First-principles data

[r2SCAN+rVV10] adsorbed BF3 on the Si0.5Ge0.5(100)-2×1 surface with singly Cl-terminated dimers (one Cl per dimer atom), undissociated, 0.82 molecules/nm² (remark: one random arrangement of the alloy): shortest non-bonded adsorbate B to surface Cl distance = 3.01 Å, largest change in B–F bond distance upon adsorption = 0.003 Å
[r2SCAN+rVV10] B2H6 on Ge(100)-(2×1) with each dimer atom capped by a single Cl, undissociated, 0.78 molecules/nm²: shortest non-bonded adsorbate B to surface Cl distance = 3.38 Å, largest change in B–H bond distance upon adsorption = 0.002 Å